(0001)-oriented β-Si3N4 capped with Cl and NH at respective areal densities of 6.0 and 6.0 per nm², etch step (*N)2(*NH)SiCl + HCl(g) → (*N)2SiCl2···*NH2 (HCl adding across the Si-N back bond (to *NH)), cell area 1.50 nm² by transition-state theory on HSE06-D3(BJ)//r²SCAN+rVV10 with a CCSD(T) cluster correction (remark: r2SCAN+rVV10 missed its lab check on barriers) -> log10 of the rate of crossing the barrier in s⁻¹ (from the gas at 1 Torr, per free site, 25 °C) -33.4, log10 of the rate of crossing the barrier in s⁻¹ (from the gas at 1 Torr, per free site, 250 °C) -18.3, log10 of the rate of crossing the barrier in s⁻¹ (from the gas at 1 Torr, per free site, 600 °C) -10.2, log10 of the rate constant of crossing the barrier in s⁻¹ (from the adsorbed state, 25 °C) -26.9
ClF3 adsorbed on a bare anatase TiO2(101) slab, adsorbed as the whole molecule, 0.86 per square nanometre by ωB97M-V//r²SCAN+rVV10 (remark: not checked against measurements; at best metastable, as a reacted form is lower in r2SCAN+rVV10) -> adsorption energy (negative if bound) -0.72 eV
amorphous indium-gallium oxide (1:1 In:Ga), O atom (bonded to 1 In and 2 Ga; 3.58 Å from the defect) at interstitial H (charge +1; as a hydroxyl; nearest metals In at 2.7 Å, In at 2.7 Å, Ga at 2.8 Å, In at 2.8 Å and In at 2.9 Å) by HSE06 on r²SCAN geometries (remark: such values missed their lab check; a learned potential made the glass; includes a lasting rearrangement of the glass) -> quadrupole coupling C_Q of ¹⁷O 5.62 MHz
removal of one chlorine atom from an isolated ScCl3(PH3) molecule to leave ScCl2(PH3) by r²SCAN-D4//ωB97X-D3(BJ) (remark: not checked against measurements) -> bond dissociation energy at 0 K 5.28 eV
(0001) surface of AlN with three quarters of the outermost aluminum atoms bonded to OH and the remainder to H2O, band of the O-H stretch of hydrogen-bonded OH2 bonded to Al (the highest in wavenumber of 6 such; one mode per cell), 1.0 nm² surface cell by PBEsol (remark: the slab has an unscreened polarization field) -> mean length of the stretching bonds 1.010 Å
vacancy of Mo beside O on S's site in free-standing monolayer 2H-MoS2 by rev-vdW-DF2 -> most stable charge with Fermi level in mid gap 0.00 e
monoclinic ZrO2 in P2_1/c, no. 14, niobium-silicon pair (Nb_Zr–Si_Zr), charge -1, C1 symmetry, local vibrational mode: the 2nd highest of 2, mainly a stretch of O-Si by r2SCAN -> share of the mode's kinetic energy (on an O 1.65 Å from the defect's Si) 0.62, share of the mode's kinetic energy (on the defect's Si) 0.26, share of the mode's kinetic energy (on an O 1.70 Å from the defect's Si) 0.04
non-crystalline AlOF, reaction Al* + 3 F* + 3 C2H6(g) → Al vacancy + Al(C2H5)3(g) + 3 HF(g) at a top Al atom (originally bonded to 4 F and 2 O), reconstructed surface, 1.39 nm² cell by rev-vdW-DF2//r²SCAN+rVV10 (remark: r2SCAN+rVV10 missed its lab check on which materials etch; one site of one small amorphous model) -> overall reaction energy per atom removed 10.66 eV
free pair of neutral arsenic and lead atoms, lowest-energy electronic solution found by scalar-relativistic r²SCAN -> energy of the next electron configuration found above the lowest (2.2 Å apart) 0.22 eV
In-Ga-Zn oxide (amorphous, 5:1:6 metal atomic ratio), Zn atom (neighbours O at 1.90, 1.93, 2.06 and 2.33 Å; H at 1.99 Å; nearest metal Zn at 2.89 Å; 1.99 Å from the defect) at interstitial H (charge 0; as H on metal; nearest metals Zn at 1.7 Å, Zn at 2.0 Å, Zn at 2.5 Å, In at 2.6 Å and Zn at 3.0 Å) by HSE06 on r²SCAN geometries (remark: a learned potential made the glass; the structure isn't a minimum in HSE06; the isotropic part lacks core polarization; this form is never the stable one in HSE06) -> isotropic ⁶⁷Zn hyperfine coupling -27.7 MHz, principal ⁶⁷Zn hyperfine value (smallest in size) -21.4 MHz, principal ⁶⁷Zn hyperfine value (middle in size) -28.1 MHz, principal ⁶⁷Zn hyperfine value (largest in size) -33.6 MHz
V_In with 2 added H near the a-Al2O3/a-In3GaZn2O8 interface, 2.3 Å from interface 1 on the amorphous In3GaZn2O8 side by r2SCAN (remark: one site in one model; shallow levels aren't counted) -> stable charge with the Fermi level at the VBM of amorphous In3GaZn2O8 1 e, stable charge with the Fermi level at the CBM of amorphous In3GaZn2O8 -1 e
beta-Ga2O3 in C2/m, Tc on Ga's site, on the Ga site with 4 O neighbours at a mean 1.84 Å, net spin 1 μB at charge +3 and 2 μB at charge +2, in a metastable form at charge +2 by r2SCAN (remark: such barriers missed their lab check, and real ones can be far lower) -> classical capture barrier from the configuration-coordinate curves (electron capture at charge +3) 0.61 eV, Marcus capture barrier (electron capture at charge +3) 0.76 eV
wurtzite ZnO with Mg on 66.7% of the cation sites, (0001) film at 0% biaxial strain, one quasi-random Mg32Zn16O48 cell, uniform polarization reversal through the layered hexagonal structure by HSE06 on r²SCAN+rVV10 geometries -> calculated band gap (at the transition state) 4.37 eV
PtBr3 in R-3, no. 148 by rev-vdW-DF2 (remark: not checked against measurements) -> formation energy (from solid Pt and Br₂ gas) -0.47 eV/atom
Mo(NMe2)4 adsorbed on Ru(0001), with a full layer of H in fcc hollows, adsorbed as the whole molecule, 0.99 per square nanometre by r²SCAN+rVV10 (remark: not checked against measurements; at best metastable, as a reacted form is lower in r2SCAN+rVV10) -> adsorption energy (negative if bound) -1.43 eV
GaEt3 adsorbed on Si(100)-(2×1), with one Cl on each dimer atom, adsorbed as the whole molecule, 0.85 per square nanometre by ωB97M-V//r²SCAN+rVV10 (remark: not checked against measurements; at best metastable, as a reacted form is lower in r2SCAN+rVV10) -> adsorption energy (negative if bound) -0.60 eV
α-cristobalite SiO2(101) slab with single (Q3) silanols at a coverage of 4.9 nm⁻², N atom (in C8H24N4Ta; bonded to 2 C and Ta; accepting an H bond from O; one of 4 alike) of the adsorbed product of the step O-H* + Ta(NMe2)5 → O-Ta(NMe2)4* + HNMe2, at a coverage of 0.61/nm² by PBEsol ΔSCF on r²SCAN+rVV10 geometries (remark: not checked against measurements; the product may have lower forms) -> core-level N 1s binding-energy shift (relative to N bonded to 2 C and Ta in gaseous Ta(NMe2)5, the mean over its unlike such atoms) 0.67 eV
In-Ga-Zn oxide (amorphous, 1:2:1 metal atomic ratio), Ga atom (bonded to 4 O; 2.90 Å from the defect) at interstitial H (charge +1; as a hydroxyl; nearest metals In at 2.7 Å, Ga at 2.9 Å, In at 2.9 Å, Ga at 3.2 Å and Ga at 3.3 Å) by r2SCAN (remark: such values missed their lab check; a learned potential made the glass; includes a lasting rearrangement of the glass; the sign means little, as η is near 1) -> quadrupole coupling C_Q of ⁷¹Ga 8.7 MHz, field-gradient asymmetry η 0.95
gaseous Nb(NEt2)2⁺, triplet, rearranged, cation of: bis(diethylamido)niobium by ωB97M-V//ωB97X-D3(BJ) (remark: the singlet is spin-contaminated, so the true gap is probably about twice this) -> electronic energy of the singlet relative to the triplet 0.09 eV
gaseous Al(acac)I2, 10 Pa in 100 Pa of N2, acac: acetylacetonate by unimolecular rate theory on PBE0-D3(BJ) (remark: the same calculation in ωB97M-V missed its lab check on main-group rates; faster routes may be missing) -> log10 of an upper bound on the total one-step unimolecular decomposition rate in s⁻¹ (100 °C) -28.1, log10 of an upper bound on the total one-step unimolecular decomposition rate in s⁻¹ (200 °C) -17.6, log10 of an upper bound on the total one-step unimolecular decomposition rate in s⁻¹ (300 °C) -11.7, log10 of an upper bound on the total one-step unimolecular decomposition rate in s⁻¹ (400 °C) -7.9, temperature at which an upper bound on the total one-step unimolecular decomposition rate reaches 0.01 s⁻¹ 640 °C
GaAs in F-43m, no. 216, struck As lattice atom, 4-fold coordinated by Ga, 144 atoms in the cell, 0 K, knock-on direction ≈3° from [-1-1-1] and 3° from an outward bond vector, Ga atom 2.5 Å ahead and 0.1 Å off that line, one run with recoil energy 10.9 eV by r2SCAN (remark: not checked against measurements) -> energy stored in the relaxed damage 5.29 eV
gas-phase reaction Si(OEt)4 + H2S → Si(OEt)3(SH) + EtOH by r²SCAN-D4//PBE0-D3(BJ) (remark: not checked against measurements) -> reaction enthalpy at 298 K 56.6 kJ/mol
the aqueous cleavage of the Nb-O bond of NbO(OH)2-ONbO(OH)2 (a cluster model of Nb2O5) by OH⁻, 3 further explicit waters, etchant at 1 mol/L, hydrolysis by ωB97M-V/SMD//B3LYP-D4 (remark: this method missed its lab check; the metal has fewer neighbors than in many solids, so may react far more easily than its film; the metal may hold too few waters; ωB97M-V's barriers on metals are below measured ones; forms with a further bridge, which can be much lower, were left out) -> gas-phase electronic part of the Gibbs energy barrier at 25 °C 26.1 kJ/mol, continuum solvation part of the Gibbs energy barrier at 25 °C 35.3 kJ/mol, zero-point part of the Gibbs energy barrier at 25 °C -0.2 kJ/mol, thermal enthalpy part of the Gibbs energy barrier at 25 °C -3.3 kJ/mol, entropic (-TΔS) part of the Gibbs energy barrier at 25 °C 4.2 kJ/mol
Co in P6_3/mmc, no. 194, brittle cleavage on a (0001) plane containing an interstitial hydrogen layer, 38.25 H nm⁻² = 2 H per 2D primitive cell, cell charge q = 0, layer spacing d = 1.98 Å at the cut, H-bearing surface relaxed after cleavage by PBEsol -> Bader charge of H -0.22 e, shortest H-Co distance 1.689 Å, height of H above the outermost host atom 0.92 Å, magnetic moment of H 0.02 μB